Calculated properties

a C dangling bond (backed by three Si, a C adatom over a second-layer C) with added Cl near the interface of SiO2 on the polar faces of 4H-SiC (0.4 Å into the amorphous SiO2 from interface 1, the Si face (0001) of 4H-SiC against SiO2) was studied in HSE06 (remark: one site in one model; a metastable level; a lower structure may be missing; the passivant also bonds to other atoms; the defect moves or rebonds away from this site; a nearby site is lower; a lower state of another sort isn't counted; this method missed its lab check), where its defect level (+2/+1) above E_V of 4H-SiC equals 1.79 eV.

a Si monovacancy near the interface between Si3N4 and Si(001) (depth 9.3 Å in Si (interface 1), site coordinated by 4 Si) was studied in r2SCAN (remark: one site in one model; shallow levels aren't counted; a nearby site is lower; a lower state of another sort isn't counted; the defect moves or rebonds away from this site), where its ground-state charge state in the p-type limit (E_F at the Si VBM) equals 1 e and its stable charge q with the Fermi energy at the bottom of the Si conduction band equals -1 e.

The Cl_{S}–Ti_{Mo} complex in molybdenite (molybdenum disulfide) (P63/mmc, no. 194) (2H polytype, at the measured lattice, charge -1, atom: Ti with 5 S at 2.39 to 2.40 Å and 1 Cl at 2.47 Å, part of the defect) was studied in r2SCAN, where its Ti Bader charge q (ground state) equals 1.60 e.

Within harmonic transition-state theory on RPBE//rev-vdW-DF2, the cleavage of one I atom from adsorbed SiClI to form SiCl* and I* on the Sc/Si termination of ScSi(010) (axes chosen so that c < a < b) is found to have a base-10 logarithm of the forward reaction rate constant in s⁻¹ at 200 °C of 10.6, a base-10 logarithm of the forward reaction rate constant in s⁻¹ at 300 °C of 10.9 and a base-10 logarithm of the forward reaction rate constant in s⁻¹ at 400 °C of 11.2.

Within r²SCAN+rVV10, the band of the umbrella of CH3 bonded to Al (2 modes per cell) at the reacting site after the step Hf-O-H* + AlMe3 → Hf-O-AlMe2* + CH4 (earlier: HfCl4 binds at O-H and loses Cl as HCl, then H2O replaces the grafted group's Cl with OH, releasing HCl (three times)) on α-cristobalite SiO2(101) with 4.9 single silanols per nm² (1.6 nm² cell) (remark: such values missed their lab check in r2SCAN+rVV10; the product may have lower forms) is found to have a mean harmonic wavenumber weighted by IR intensity of 1194 1/cm and a harmonic freq. (deuterated, H → D) of 936 1/cm.

Within r²SCAN with HSE06 band edges, Mo_{Zr} in antiferroelectric lead zirconate (remark: less sure for a partly filled d or f shell; the host's gap is unsure) is found to have a (2+/1+) level relative to the valence band maximum of 2.23 eV and a (2+/1+) level's depth below the conduction band minimum of 1.63 eV.

Within r²SCAN+rVV10, WCl5 on 1 ML H-capped Si(110) (one H atop each top Si) (molecular adsorption, coverage 0.80 nm⁻²) is found to have a deformation energy of the surface of 0.09 eV, an adsorbate distortion energy of 0.30 eV, an adsorbate-surface interaction energy E_int at the adsorbed geometry of -0.83 eV, a non-local van der Waals contribution to the adsorption energy of -0.41 eV, a ΔZPE_ads of 0.02 eV and a highest harmonic wavenumber of the adsorbate of 403 1/cm.

A Si atom (in ClH2Si; bonded to 2 H and Cl, and to N of the surface) of reacted SiH2Cl2 (split into ClH2Si (on N) and Cl (on Si)) on bare β-Si3N4 (10-10) surface (adsorbate coverage of 0.76 per nm²) was studied in r²SCAN ΔSCF on r²SCAN+rVV10 geometries (remark: not checked against measurements; other products may be lower), where its E_B(Si 2p3/2) − E_B(Si 2p3/2, Si bonded to 2 H and 2 Cl in SiH2Cl2 gas) equals -1.64 eV, its initial-state Si 2p3/2 binding-energy shift vs. Si bound to 2 H and 2 Cl in SiH2Cl2(g) equals -0.33 eV and its final-state (relaxation) contribution to the Si 2p3/2 binding-energy shift vs Si bound to 2 H and 2 Cl in gaseous SiH2Cl2 equals -1.31 eV.

One impact of a neutral 25 eV Ar atom on bare TiN(100) (incident along the normal, aimed at a point 0.1 Å from the middle of the widest gap between the top atoms, on a line that passes 1.40 Å from N at the top and 1.58 Å from N at the top, slab at 0 K, at the moment of the greatest force on the projectile) was studied in r2SCAN (remark: not checked against measurements; one trajectory, not a mean), where its potential energy U, with U = 0 for the slab at rest and the projectile infinitely far away equals 14.59 eV.

gaseous NI (name: nitrogen monoiodide) was studied in G0W0@ωB97X-D3(BJ)//ωB97X-D3(BJ) (remark: not checked against measurements), where its electron binding energy of occupied level 1, numbered downward from the highest with degenerate levels taken together equals 10.1 eV, its electron binding energy of occupied level 2, numbered downward from the highest with degenerate levels taken together equals 11.3 eV, its electron binding energy of occupied level 3, numbered downward from the highest with degenerate levels taken together equals 12.2 eV, its electron binding energy of occupied level 4, numbered downward from the highest with degenerate levels taken together equals 13.4 eV, its electron binding energy of occupied level 5, numbered downward from the highest with degenerate levels taken together equals 19.3 eV and its electron binding energy of occupied level 6, numbered downward from the highest with degenerate levels taken together equals 20.9 eV.

Within PBEsol, the band of the antisymmetric N-C stretch of CH3 bonded to N (3 modes per cell) at the reacting site after the step O-H* + Hf(NMe2)4 → O-Hf(NMe2)3* + HNMe2 on (OH + H)/AlN(10-10) at full coverage (one OH atop each surface Al, one H atop each surface N) (0.9 nm² per periodic cell) (remark: not checked against measurements; the product may have lower forms; rough, from few k-points) is found to have an IR intensity per cell summed over both in-plane directions of 180 km/mol.

Within RPBE on rescaled r²SCAN geometries, a suspended (111)-oriented film, 0.65 nm in thickness, of Al2Sc (Fd-3m, no. 227) (5 atomic planes, both surfaces ending in Al 1.64 Å above the adjacent Sc plane as cut) is found to have a N(E_F) of 0.591 states/(eV atom).

Within r²SCAN on PBEsol geometries, a random distribution of Ti on the Ir sublattice of iridium (Ir) (Fm-3m, no. 225) (2.9 defects per 100 lattice sites) is found to have a N(E_F) of 0.84 states/(eV atom).

an O vacancy with added 2 H near the interface of HfO2/SiO2 on Si0.75Ge0.25(001) strained to Si (0.9 Å into the amorphous SiO2 from interface 1, the upper (001) face of Si0.75Ge0.25 against SiO2) was studied in HSE06 (remark: one site in one model), where its total spin moment in charge state 0 equals 0.00 μ_B.

A Ga atom (bonded to 4 O and 1 H; to 5 O without the defect; 1.92 Å from the defect) at an O vacancy holding one H (charge -1; as H on metal; the missing O was bonded to 1 In, 2 Ga and 1 Zn; nearest metals Zn at 1.6 Å, Ga at 2.0 Å, Ga at 2.1 Å, In at 2.5 Å and Ga at 2.9 Å) in amorphous In-Ga-Zn oxide (In:Ga:Zn = 2:3:1) was studied in HSE06 on r²SCAN geometries (remark: such values missed their lab check; a learned potential made the glass; it may ionize in a larger cell; metals trap two of the electrons, and in HSE06 such forms are almost never as stable as charge +1), where its gallium-71 quadrupolar coupling C_Q equals 23.7 MHz.

the aqueous cleavage of the Ge-Si bond of GeH2(SiH3)-SiH3 (a cluster model of SiGe) by F⁻ (no further explicit waters, etchant at 1 mol/L, direct path with no adduct) was studied in r²SCAN-D4/SMD//B3LYP-D4 (remark: this method missed its lab check; no saddle was found, so a constrained structure stands in for it; with so few waters the separated reactants lie too high, so the etchant seems too reactive), where its Gibbs free energy of the transition state (Ge–F formation, Ge–Si cleavage) relative to the separated reactants at 25 °C equals 96.5 kJ mol⁻¹.

the reaction Al(N(CH3)2)3Cl* → Al(N(CH3)2)2Cl* + N(CH3)2* on Al-terminated Ni2Al3(10-11) was studied in r²SCAN+rVV10//rev-vdW-DF2 (remark: this method puts whole depositions too far uphill), where its reaction energy at infinite separation of the adsorbed species equals -0.93 eV.

The band of the Si-O stretch of OH bonded to Si (mixed with the motion of the slab's own bonds; bend of OH bonded to Si; 2 modes per cell) at the reacting site after the step O-H* + HfCl4 → O-HfCl3* + HCl on Si0.5Ge0.5(100), with OH on each dimer's Si and H on its Ge, on alternate sides of the row (1.2 nm² cell) was studied in PBEsol (remark: not checked against measurements; one random arrangement of the alloy; the product may have lower forms), where its I_IR per cell (E ⊥ surface) equals 0.2 km/mol.

Within harmonic transition-state theory on rev-vdW-DF2, the WSi2(112) surface reaction SiCl4* → SiCl3* + Cl* (tetragonal structure, Si-terminated slab, 14.5 at./nm² of preadsorbed Si) (slab cell with a surface area of 1.24 nm²) (remark: this method missed its lab check on clean surfaces' barriers; the surface itself rearranges; the search may have missed a lower arrangement of the layer; the saddle is mainly another motion than the bond's breaking) is found to have a 300 °C reverse rate constant per site at unit coverages, log10(k/s⁻¹) of -5.9.

a ferroelectric Pca2_1 Hf0.5Zr0.5O2(001) film sandwiched between W(110) electrodes under short-circuit conditions (8 cation planes thick, ordered alloy, bcc W strained to fit the film, abrupt single-domain model, polarization counted from cubic fluorite, with Ta in place of the metal of the electrode's first plane at its top interface, polarized toward the top interface, at the interface that the polarization points toward) was studied in r²SCAN+rVV10 (remark: not checked against measurements), where its density of atomic contacts across the interface between film-side O and electrode-side Ta equals 12.6 per nm², its smallest interatomic separation between film-side O and electrode-side Ta equals 2.04 Å, its mean interfacial bond length between film O and electrode Ta equals 2.21 Å, its density of atomic contacts across the interface between film-side Hf and electrode-side Ta equals 17.7 per nm², its smallest interatomic separation between film-side Hf and electrode-side Ta equals 2.90 Å and its mean interfacial bond length between film Hf and electrode Ta equals 3.49 Å.

Within PBEsol at r²SCAN's lattice, the V_{O}–H_{i} complex in zircon (ZrSiO4) (charge -2, C1 symmetry, local vibrational mode: the only one, mainly a stretch of Zr-H) is found to have a harmonic mode frequency ω (96-site supercell, Brillouin zone sampled at one point) of 1601 1/cm.

the reaction Rh(EtCp)(cod)* → Rh(EtCp)* + cod* on Rh(111) precovered with 5.7 CO per nm² (1.57 nm² cell, cod: 1,5-cyclooctadiene) was studied in harmonic transition-state theory on rev-vdW-DF2 (remark: this method missed its lab check on clean surfaces' barriers; the barrier may be too high, as the path starts above the reactants' lowest state; DFT didn't follow the whole path; may be too fast, as any rise to the separated fragments isn't counted), where its base-10 logarithm of the forward reaction rate constant in s⁻¹ at 200 °C equals -7.9, its base-10 logarithm of the forward reaction rate constant in s⁻¹ at 300 °C equals -4.2 and its base-10 logarithm of the forward reaction rate constant in s⁻¹ at 400 °C equals -1.6.

Within r²SCAN with HSE06 band edges, Ni_{Al} in Ga7AlAs8 (F-43m, no. 216) (ordered alloy, under the most favorable growth conditions for the defect, Δμ_Ni = -0.36 eV and Δμ_Al = -1.02 eV relative to the elemental phases) (remark: the defect may not keep this charge in a larger cell; not checked against measurements) is found to have a defect formation energy ΔH_D,q (q = +1, E_F = E_V) of 1.44 eV and a defect formation energy ΔH_D,q (q = -3, E_F = E_V) of 5.11 eV.

Within rev-vdW-DF2//r²SCAN+rVV10, the etch reaction HfF4(s) + 2 CH3CN(g) → HfF4(CH3CN)2(g) of HfF4 bulk phase (C2/c) (remark: only r2SCAN+rVV10 has a lab check's verdict) is found to have an overall reaction energy, normalized per atom removed of 0.80 eV.

Within r²SCAN+rVV10//rev-vdW-DF2, SiH3N(CH3)2 adsorbed on Ni/Si-terminated NiSi(111) precovered with 3.5 N(CH3)2 per nm² (1.16 nm² cell) (remark: a rough estimate, and no saddle; the path's top lies elsewhere) is found to have an energy barrier for the molecule to penetrate the adlayer, relative to the gas phase of 0.33 eV.

a single Sn adatom at a B step (with a triangular microfacet) of Au(111) was studied in transition-state theory on r²SCAN+rVV10 (remark: this method missed its lab check on barriers; the prefactor is assumed, and may be tenfold off; only a scale, as the barrier is under 3 kT), where its exchange-mediated step-descent rate per path, 100 °C equals 1.4e+11 s⁻¹, its exchange-mediated step-descent rate per path, 250 °C equals 3e+11 s⁻¹ and its exchange-mediated step-descent rate per path, 400 °C equals 4.4e+11 s⁻¹.

An O atom (bonded to 3 Zn at 1.97 to 2.08 Å and 1 Hf at 2.12 Å; 2.9 Å from the defect's centre; 0.7 Å into the amorphous InGaZn4O7 from the interface) at an O vacancy (charge +2; 2.7 Å into the amorphous InGaZn4O7 from the interface) in a stack of all-amorphous HfO2-on-InGaZn4O7 stack was studied in HSE06 ΔSCF (remark: atoms' shifts narrowly missed their lab check; one small model of the interface; includes a wider rearrangement of the stack), where its O 1s core-level shift with respect to the mean binding energy in the interior of a-InGaZn4O7 without the defect equals 0.23 eV.

An O atom (neighbours Zn at 1.95 Å (which has 4 O), Zn at 2.02 Å (4 O), Zn at 2.03 Å (4 O), Zn at 2.34 Å (3 O); 2.5 Å from the defect) at an O vacancy holding one H (charge -1; as H on metal; the missing O was bonded to 1 In and 3 Zn; nearest metals Zn at 1.7 Å, Zn at 1.9 Å, In at 2.1 Å, Zn at 2.6 Å and Zn at 2.9 Å) in a-In-Zn-O (cation ratio In:Zn = 1:5) was studied in LAK ΔSCF on r²SCAN geometries (remark: not checked against measurements; a learned potential made the glass; it may ionize in a larger cell; metals trap two of the electrons, and in HSE06 such forms are almost never as stable as charge +1; without the cell's charged background, about 0.2 eV higher per unit of positive charge), where its XPS chemical shift ΔE_b of the O 1s level relative to its mean in the defect-free film equals -0.61 eV.

a short-circuited IrAl(001)/Zn0.67Mg0.33O(0001)/IrAl(001) capacitor with a wurtzite film and Al-terminated electrodes (N = 8 cation planes, zigzag-chain ordering of the minority cation, IrAl (CsCl type) strained to the film, monodomain) was studied in PBEsol with a finer k-mesh on r²SCAN+rVV10 geometries (remark: the same calculation in HSE06 missed its lab check; the electrode is strained by up to 6.2%; an interface reacted; a band edge is near the Fermi level in r2SCAN+rVV10, so carriers may spill into the film), where its electron barrier height for polarization directed away from the interface equals -0.94 eV, its n-type Schottky barrier with polarisation pointing towards the interface equals -0.39 eV, its Schottky barrier for holes Φ_Bp (P away from the contact) equals 2.54 eV and its hole Schottky barrier height with polarization pointing toward the interface equals 1.99 eV.

Within DD-r²SCAN, Cr_{Si} in disilicon dinitride oxide (Si2N2O) (Cmc21, no. 36) (total magnetic moment 3 μB for q = -1 and 4 μB for q = -2) (remark: such values missed their lab check) is found to have an E_em^vert (e⁻ capture, initial q = -1) of 1.16 eV, a Franck-Condon photoionization energy for electron release from charge -2 of 3.26 eV, a classical (Franck-Condon) emission energy for radiative hole capture at charge -2 of 4.79 eV and a vertical photoionization energy for hole emission from charge state -1 of 6.88 eV.

CH3CH2OH adsorbed on Ru(0001) precovered with 5.9 Cl per nm² (1.02 nm² cell) was studied in r²SCAN+rVV10//rev-vdW-DF2 (remark: the same calculation in rev-vdW-DF2 missed its lab check on clean surfaces), where its chemisorption or physisorption energy (negative if bound) equals -1.16 eV and its E_ads − E_ads(clean surface), positive if weaker equals -0.14 eV.

a V_Si defect in the near-interface region of SiO2-on-Si0.75Ge0.25(001) with Si0.75Ge0.25 pseudomorphically strained to Si (in the Si0.75Ge0.25, 2.2 Å away from interface 1, site bonded to 1 germanium and 3 silicon atoms) was studied in r2SCAN (remark: one site in one model; includes a wider rearrangement of the stack; the carrier is trapped on other atoms nearby; its rebonding leaves an atom further out short of a bond; not converged with the cell's size; the same calculation in HSE06 missed its lab check), where its ε(0/-1) − E_VBM, Si0.75Ge0.25 equals 0.52 eV.